Computed values

We ran HSE06 on CsRbLi2Te2 in P4mm and found that its theoretical bandgap energy is 2.98 eV.